DFT results

We ran r²SCAN on an Y dopant on a Ba site (YBa) in InSrBa2O [P4/mmm, #123] (1 in 12) and found that its lattice constant a is 5.504 Å, its lattice constant c is 5.129 Å, its mean distance from the doped site to its 2 nearest neighbours is 2.282 Å and its change in volume per atom is -1.965 %.